Simulation summary

According to r2SCAN+rVV10, ThTl2Cl6 [P2_1/c] has a volume of 31.4 Å³/atom.
According to r2SCAN, Ca2ZnAl3 [R-3m] has a density of 3.03 g/cm³, an energy above competing phases of 11 meV/atom, a cohesive energy of 3.08 eV/atom and a states at Fermi level of 0.49 per eV per atom.
According to HSE06, Li3PO2F4 [P-421m] has a formation energy of -2.78 eV/atom.
At the PBE level, V3Sr4O9 [Immm] shows a density of 5.11 g/cm³, an energy above competing phases of 27 meV/atom, a cohesive energy of 5.82 eV/atom and a states at Fermi level of 0.30 per eV per atom.
Experimentally, FeCl2 (lawrencite, R-3m) has a formation enthalpy of -341.8 kJ/mol (298 K). At the r2SCAN+U+rVV10 level, ferrous chloride [Pnnm] shows a formation energy of -1.21 eV/atom.
According to PBE, TaNb2Sn [Ama2] has a bulk modulus of 168 GPa.
At the r2SCAN level, Co9H [I4/mmm] shows a density of 8.82 g/cm³, a cohesive energy of 4.45 eV/atom and a states at Fermi level of 0.638 per eV per atom.
According to PBE, CaLiSb [Pnma] has a calculated least direct gap of 0.67 eV.
According to r2SCAN+rVV10, NaGd(SO4)2·H2O [P3_221] has a formation energy of -2.04 eV/atom.
According to r2SCAN, IrLu2O6 [P312] has a largest atomic moment of 1.06 μB, a magnetisation of 0.00 T and a lead of parallel spins over the best other order of -87 meV per magnetic atom.
At the PBEsol, harmonic level, Be2NH [R-3m] shows a lowest optical phonon at Γ (negative if imaginary) by PBEsol of 511 cm⁻¹, a highest phonon at Γ without the LO shift by PBEsol of 2090 cm⁻¹, a lowest phonon among the waves that double the cell (negative if imaginary) by PBEsol of 140 cm⁻¹, a most imaginary phonon (negative, or 0 if there is none) by PBEsol of 0 cm⁻¹, a top of the phonon spectrum by PBEsol of 2300 cm⁻¹ and a mean phonon frequency by PBEsol of 722 cm⁻¹.
At the r2SCAN level, IrO2H [Pmn2_1] shows a volume of 8.4 Å³/atom.
At the r2SCAN level, RbMnCrS2 [Cccm] shows a volume of 22.2 Å³/atom.
At the r2SCAN+U level, Fe2Ca2NaO5 [P-1] shows a largest atomic moment of 3.99 μB, a magnetisation of 0.10 T and a lead of parallel spins over the best other order of -13.5 meV per magnetic atom.
According to r2SCAN, Sr4Hg3O7 [R-3m] has a volume of 19.6 Å³/atom.
According to r2SCAN, ThGdSi4 [P6/mmm] has a volume of 19.8 Å³/atom.